{"formula": "Y3ScIn4Al4N12", "sg": "P3m1", "case": "neutral Y-on-In antisite (site 1 of 2), 24-atom cell", "xc": "PBEsol", "mean outward displacement of first-shell atoms from the defect site [angstrom]": 0.028, "maximum atomic displacement in the host lattice [angstrom]": 0.080}
{"formula": "TiVO4", "sg": "Cmmm", "case": "neutral V-on-Ti antisite, 24-atom cell", "xc": "PBEsol", "mean outward displacement of first-shell atoms from the defect site [angstrom]": -0.035, "maximum atomic displacement in the host lattice [angstrom]": 0.047}